DFT results

compound & symmetry & system & theory & remark & isotropic ¹¹⁹Sn hyperfine coupling constant A_iso [MHz] & A_dip(¹¹⁹Sn) (A∥ = A_iso + 2A_dip) [MHz] \\
\hline
InGaZnO4 & P2/m & Sn on In's site next to a vacancy of Zn, Ga and Zn ordered in rows, charge 0, spin 1/2, on the In site with 6 O at a mean 2.19 Å, about C1 symmetry, nucleus: Sn with 6 O at 2.02 to 2.15 Å, part of the defect, 4.66 Å from the atom with the most spin & DD-PBE0 on HSE06 geometries & this charge is never the stable one; the isotropic part lacks core polarization & 15.1 & -0.54 \\